First-principles data

PBEsol ΔSCF on r2SCAN+rVV10 geometries gives an O atom (in C2H3O2; bonded to C, and to In of the surface) of reacted acetic acid (split into C2H3O2 (on In and Zn) and H (on O)) on clean surface of InGaZnO4 in the amorphous phase (surface concentration Γ = 0.86 nm⁻²) (remark: not checked against measurements; one small patch, and a learned potential made the glass; other products may be lower) an O 1s XPS chemical shift referenced to the O atom bonded to C in the free AcOH molecule of -0.35 eV.

rev-vdW-DF2 predicts that an ordered monolayer of the carboxylic acid C9H18O2 (R-COOH → RCOO* + ½ H2, R = octyl) on unmodified molybdenum (110) (molecular coverage 4.09 nm⁻², 2 per periodic cell) (remark: a carboxylate has bent over, and binds through its carbon too) has a tail gauche bond count of 0 per cell, an average number of molecule–surface bonds of 6 per molecule, an average adsorbate–substrate bond length d(O–Mo) of 2.18 Å and an average adsorbate–substrate bond length d(C–Mo) of 2.43 Å.

RPBE//rev-vdW-DF2 predicts that Si2H6 on Si-terminated CoSi2(111) with 16.1 preadsorbed Si atoms per nm² (periodic surface cell of 1.12 square nanometres) (remark: the same calculation in rev-vdW-DF2 missed its lab check on clean surfaces) has an adsorption energy (negative values indicate binding) of 0.24 eV and a shift in adsorption energy vs. the clean surface (positive if weaker) of 0.05 eV.

r2SCAN on r2SCAN+rVV10 geometries gives one NH3 molecule in organosilicate glass (SiCOH) in porous form (methyl:Si = 2:3, cell formula Si27C18O45H54) (remark: not checked against measurements; the glass is a bond-switching model) a solution energy at the most stable site (relative to the free gas, negative if bound, median of 5 cells) of -0.22 eV.

HSE gives a Ga-on-As antisite defect (GaAs) in zinc-blende AsGa [F-43m] (charge -1, spin 1/2, about C3v symmetry, nucleus: As with 4 Ga at 2.44 to 2.48 Å, 3.95 Å from the atom with the most spin, mean of 3 alike) (remark: the isotropic part lacks core polarization; in a test radical the isotropic part was over 25% off the all-electron value) an A_iso(⁷⁵As) of 39.3 MHz and an axial hyperfine interaction parameter b for ⁷⁵As (where A∥ = a + 2b) of 13.1 MHz.

r2SCAN on r2SCAN+rVV10 geometries predicts that a Cl atom (in Cl5W; bonded to W) of reacted WCl6 (split into Cl5W (on Rh) and Cl (on Rh)) on Rh(111) (clean surface) (surface concentration Γ = 1.01 nm⁻²) (remark: other products may be lower; a charge-transfer final state, so the main line may lie higher) has a Bader charge on core-ionised Cl, counting the hole's positive charge of 0.03 e and a Bader electrons gained by the adsorbate upon core-hole creation (overestimates the charge transfer) of 0.93.

transition-state theory on r2SCAN+rVV10 gives the reaction HexSH → C6H13S* + H* (by S-H scission; HexSH = hexanethiol) on a-HfO2 with an OH site density of 6.7 sites/nm² (lateral cell area 1.19 nm², under 10 Pa of gas) (remark: this method missed its lab check on sticking probabilities; one patch of a glass that a learned potential made; other bonds change too; with estimated vibrations) a log10 of the prefactor of the reaction from the adsorbed state in s⁻¹ at 250 °C of 12.4 and a log k (base 10, k in s⁻¹) for the surface reaction from the adsorbed state at 250 °C of 9.9.

r²SCAN gives an O atom (bonded to 4 Zn at 1.98 to 2.02 Å) in amorphous ternary oxide containing indium and zinc in a mole ratio of 1 to 3 (pristine structure from quench run 1) (remark: such values missed their lab check; a learned potential made the glass) a C_Q(¹⁷O) of -2.33 MHz and an asymmetry parameter η of the electric field gradient tensor of 0.62.

r2SCAN (VASP) gives N_Sb at the (111) intrinsic stacking fault in InSb [F-43m] (q = 0) (remark: not checked against measurements; the reference site may not be converged; no larger than its uncertainty) a change in the fault energy per 1% of sites (of the Sb sites, estimated for a dilute random solution) of -0.2 mJ/m².

optB88-vdW//rev-vdW-DF2 gives the reaction Ru(Me-amd)* + O* → Ru(CH3NC(CH2)NCH3)* + OH* on Ru(10-11) (Me-amd: N,N'-dimethylacetamidinate) (remark: this method puts whole depositions too far uphill) a ΔE_rxn (species adsorbed separately) of 0.24 eV.

DD-RSH-CAM gives a substitutional Ba atom (BaC) in diamond (C) (remark: not converged with the cell's size) a (-/2-) defect level above the top of the valence band of 4.25 eV and a (-/2-) defect level below the bottom of the conduction band of 1.31 eV.

r²SCAN gives wurtzite Al0.67Sc0.33N with Ga on 16.7% of the cation sites ((0001) film at +3% biaxial strain, one quasi-random Al24Sc16Ga8N48 cell) (remark: not checked against measurements) a c-axis longitudinal acoustic velocity with piezoelectric stiffening of 7.93 km s⁻¹.

r²SCAN gives wurtzite GaN with Mg on 16.7% of the cation sites and Ti on 16.7% of the cation sites ((0001) film at 0% biaxial strain, one quasi-random Ga32Mg8Ti8N48 cell) (remark: not checked against measurements) a basal-plane static dielectric constant at fixed strain of 10.85 and an εzz (static, z ∥ c) at constant strain of 12.58.

ωB97M-V/SMD//B3LYP-D4 predicts that the aqueous reaction Ge(OH)3-OH + HF (Ge-O bond cleavage) (3 added explicit waters, c(etchant) = 1 mol/L, along the associative path) (remark: this method missed its lab check) has a Gibbs energy change ΔG for forming the prereaction complex from the separated reactants at 25 °C of 21.3 kJ/mol, a free energy of activation from the separated reactants to the first transition state at 25 °C (Ge–F bond formation with 2 hydrogen transfers) of 38.7 kJ/mol, a free-energy difference at 25 °C (first intermediate, an adduct, minus separated reactants) of 19.4 kJ/mol, a Gibbs energy ΔG of the 2nd intermediate (addition complex) relative to the infinitely separated reactants at 25 °C of 7.6 kJ/mol, a G_rel of the 3rd intermediate (adduct, T = 25 °C, zero at isolated reactants) of 0.6 kJ/mol and a TS3 free energy vs. free reactants (Ge-O bond rupture, 25 °C) of 17.1 kJ/mol.

ωB97M(2)//PBE0-D3(BJ) gives the gas-phase reaction ZrBr4 + HF → ZrFBr3 + HBr (remark: not checked against measurements) a reaction enthalpy at 298 K of -18.0 kJ/mol.

GGA-PBEsol gives wurtzite Al0.67Sc0.33N with Ga on 8.33% of the cation sites ((0001) film at +1% biaxial strain, one quasi-random Al28Sc16Ga4N48 cell) (remark: the same calculation in r2SCAN+rVV10 missed its lab check) an ε∞ perpendicular to c of 5.53 and an εzz^∞ (z ∥ c) of 5.87.